First-principles data

Within rev-vdW-DF2, the reaction IrF2* → IrF* + F* on Ir(111) is found to have an Ir-F separation at the saddle point for the dissociating bond of 2.04 Å, an imaginary frequency of the transition state (magnitude, rigid slab) of 88 cm⁻¹, a Bader charge on the adsorbate in the transition state (net) of -0.35 e and a ΔZPE‡ (forward) of -0.01 eV.

Within rev-vdW-DF2, the reaction IrF5* → IrF4* + F* on Al/Ir-terminated IrAl(110) is found to have an Ir-F separation at the saddle point for the dissociating bond of 2.44 Å, an imaginary frequency of the transition state (magnitude, rigid slab) of 146 cm⁻¹, a Bader charge on the adsorbate in the transition state (net) of -2.27 e and a ΔZPE‡ (forward) of -0.02 eV.

Within rev-vdW-DF2, the IrF2(a) + H(a) → IrF(a) + HF(a) step at the silicon-terminated (011) plane of IrSi (indexed with b < a < c) (remark: an earlier saddle may be higher) is found to have an Ir-F separation at the saddle point for the dissociating bond of 3.18 Å, a length of the forming F-H bond in the transition state of 1.14 Å, an imaginary frequency of the transition state (magnitude, rigid slab) of 664 cm⁻¹, a Bader charge on the adsorbate in the transition state (net) of -1.22 e and a ΔZPE‡ (forward) of -0.06 eV.